Computed values

formula  symmetry  system  functional  remark  result
Y2Pt2In3  C2/m  (100) surface, 9.5 Å film  MVS  -  work function 3.8 eV
SrYAgSSe2  Cmcm  (110) surface, 11.8 Å film  HSE  -  calculated smallest direct gap 2.706 eV
Ca2Pd2Cu  #71  (1 0 0) facet, 6.4-Å-thick slab  GGA-PBEsol  -  work function 3.5 eV
Ag3CuAl2  #156  point defect Zn_{Al} (site 2 of 2), on 1 of 8 sublattice sites  r2SCAN+SOC  doubtful: it includes the strain energy of another functional's geometry  substitution energy -0.1 eV
TaNb4TiC3  #8  -  r²SCAN  -  lattice constant a 15.97 Å; lattice constant b 3.149 Å; lattice constant c 4.965 Å
ScTa2Ru  #71  -  DFT-LDA  doubtful: it includes the strain energy of another functional's geometry  energy of formation -0.2 eV per atom
Ta2WTiC4  I-4m2  (100) surface, 11.0 Å film  r²SCAN  -  work function 3.7 eV
Y3Ag3Al8  #12  point defect Si_{Al} (5-fold site), on 1 of 16 sublattice sites  GGA-PBEsol  -  density of states within about 0.4 eV of the Fermi level 0.375 states/eV per atom
chalcopyrite BeGeAs2  -  -  HSE  -  calculated band gap 1.3 eV
Hf3VS8  #10  point defect Nb_{Hf} (site 1 of 3), on 1 of 6 sublattice sites  TM  -  density of states within about 0.4 eV of the Fermi level 0.356 states/eV per atom; spin polarisation near the Fermi level 55.24 %; net spin moment of the cell 2.309 μB; largest spin moment on one atom 1.206 μB
Cs5CuBi2  R-3m  (11-20) surface, 9.7 Å film  GGA-PBEsol  -  electron affinity 2.2 eV
PtAgCuAl9  #99  point defect Zn_{Al} (site 9 of 9), on 1 of 36 sublattice sites  GGA-PBEsol  -  density of states within about 0.4 eV of the Fermi level 0.301 states/eV per atom